Computed values

Sc6PTe3Se2 (space group C2/m), (010) surface, ending in TeSe over 2 Sc
functional: r2SCAN
surface energy γ: 0.73 J/m^2

Zr3Al2 (space group P42/mnm), (101) surface, ending in Al over Zr
functional: r2SCAN
surface energy γ: 1.80 J/m^2